Calculated properties

r2SCAN gives HfZr5Rh6 in C2/m, #12 an elastic stiffness constant C11 of 252 GPa, an elastic stiffness constant C12 of 148 GPa, an elastic stiffness constant C13 of 119 GPa, an elastic stiffness constant C22 of 252 GPa, an elastic stiffness constant C23 of 163 GPa and an elastic stiffness constant C33 of 231 GPa.